Computed values

Q: What does G0W0@r2SCAN (with r2SCAN's spin-orbit coupling added) give for trigonal La2O2Se (space group No. 164)?
A: The theoretical min. direct gap (G0W0, incl. SOC) is 4.59 eV and the theoretical energy difference between the lowest direct and fundamental quasiparticle gaps (G₀W₀ including spin–orbit coupling) is 0.73 eV.

Task: estimate the r²SCAN result for tetragonal LuCo4B4 (space group No. 86) (remark: the magnetic order is undecided).
Answer: highest magnetic moment on any atom 0.27 μ_B, saturation magnetization 0.00 T, modulus of the electron spin polarization P(E_F) 0.0 % and min(E_non-FM) − E_FM -1.2 meV per magnetic atom

Task: estimate the r²SCAN result for orthorhombic AgMnTe2 (space group No. 33).
Answer: highest magnetic moment on any atom 4.15 μ_B, saturation magnetization 0.38 T, modulus of the electron spin polarization P(E_F) 100 % and min(E_non-FM) − E_FM 74 meV per magnetic atom

Task: estimate the r²SCAN result for tetragonal MgRh2H5 (space group No. 123).
Answer: cell volume per atom 8.8 Å3/atom